V₄CuAlC₂ [P6̄m2, no. 187] by DFT-r2SCAN -> unscreened plasma frequency 2.97 eV, vF,rms 2.57 ×10⁵ m/s, resistivity–mean free path product (ρλ) 15.2 ×10⁻¹⁶ Ω m², minimum plasma frequency 1.98 eV, maximum Drude plasma frequency 3.35 eV, best-axis ρλ 11.6 ×10⁻¹⁶ Ω m²
Ca₄PdIn [C2/c, no. 15] by DFT-r2SCAN -> unscreened plasma frequency 2.54 eV, vF,rms 3.50 ×10⁵ m/s, resistivity–mean free path product (ρλ) 28.8 ×10⁻¹⁶ Ω m², minimum plasma frequency 2.35 eV, maximum Drude plasma frequency 2.80 eV, best-axis ρλ 24.7 ×10⁻¹⁶ Ω m²
Sr₂CuAu₃Zn₄ [P4̄m2, no. 115] by DFT-r2SCAN -> unscreened plasma frequency 5.34 eV, vF,rms 7.47 ×10⁵ m/s, resistivity–mean free path product (ρλ) 13.6 ×10⁻¹⁶ Ω m², minimum plasma frequency 4.21 eV, maximum Drude plasma frequency 5.82 eV, best-axis ρλ 11.3 ×10⁻¹⁶ Ω m²
Ta₃CrAl₂C₂ [P3m1, no. 156] by DFT-r2SCAN -> unscreened plasma frequency 3.53 eV, vF,rms 4.47 ×10⁵ m/s, resistivity–mean free path product (ρλ) 19.8 ×10⁻¹⁶ Ω m², minimum plasma frequency 1.84 eV, maximum Drude plasma frequency 4.13 eV, best-axis ρλ 15.2 ×10⁻¹⁶ Ω m²
Hf₂NbVGe₂ [Immm, no. 71] by DFT-r2SCAN -> unscreened plasma frequency 4.06 eV, vF,rms 5.09 ×10⁵ m/s, resistivity–mean free path product (ρλ) 16.0 ×10⁻¹⁶ Ω m², minimum plasma frequency 3.44 eV, maximum Drude plasma frequency 4.47 eV, best-axis ρλ 13.8 ×10⁻¹⁶ Ω m²
BaY₃Ru [P6₃/mmc, no. 194] by DFT-r2SCAN -> unscreened plasma frequency 2.09 eV, vF,rms 2.82 ×10⁵ m/s, resistivity–mean free path product (ρλ) 35.0 ×10⁻¹⁶ Ω m², minimum plasma frequency 1.75 eV, maximum Drude plasma frequency 2.65 eV, best-axis ρλ 23.3 ×10⁻¹⁶ Ω m²
Ba₄Pa₃VO₁₂ [Im3̄m, no. 229] by DFT-r2SCAN -> unscreened plasma frequency 0.61 eV, vF,rms 0.52 ×10⁵ m/s, resistivity–mean free path product (ρλ) 73.8 ×10⁻¹⁶ Ω m², charge-current spin polarization Pj 100 %
Zr₆PdGe₂ [P6̄2m, no. 189] by DFT-r2SCAN -> unscreened plasma frequency 2.94 eV, vF,rms 2.78 ×10⁵ m/s, resistivity–mean free path product (ρλ) 17.0 ×10⁻¹⁶ Ω m², minimum plasma frequency 1.90 eV, maximum Drude plasma frequency 4.33 eV, best-axis ρλ 8.34 ×10⁻¹⁶ Ω m²
Ni₂ZrTe₃ [P2₁/m, no. 11] by r2SCAN+rVV10 -> unscreened plasma frequency 2.22 eV, vF,rms 2.56 ×10⁵ m/s, resistivity–mean free path product (ρλ) 28.9 ×10⁻¹⁶ Ω m², minimum plasma frequency 1.13 eV, maximum Drude plasma frequency 3.18 eV, best-axis ρλ 14.8 ×10⁻¹⁶ Ω m²
Pr₂Ni₃Ge₅ [Ibam, no. 72] by DFT-r2SCAN -> unscreened plasma frequency 3.18 eV, vF,rms 4.76 ×10⁵ m/s, resistivity–mean free path product (ρλ) 25.1 ×10⁻¹⁶ Ω m², minimum plasma frequency 2.48 eV, maximum Drude plasma frequency 3.64 eV, best-axis ρλ 19.3 ×10⁻¹⁶ Ω m²
La₂Ni₂Sb [P4/mbm, no. 127] by DFT-r2SCAN -> unscreened plasma frequency 3.10 eV, vF,rms 3.34 ×10⁵ m/s, resistivity–mean free path product (ρλ) 18.4 ×10⁻¹⁶ Ω m², minimum plasma frequency 2.53 eV, maximum Drude plasma frequency 3.35 eV, best-axis ρλ 15.2 ×10⁻¹⁶ Ω m²
Mo₂Ga₄Al₃ [C2/m, no. 12] by DFT-r2SCAN -> unscreened plasma frequency 3.22 eV, vF,rms 3.98 ×10⁵ m/s, resistivity–mean free path product (ρλ) 20.2 ×10⁻¹⁶ Ω m², minimum plasma frequency 2.69 eV, maximum Drude plasma frequency 3.97 eV, best-axis ρλ 13.5 ×10⁻¹⁶ Ω m²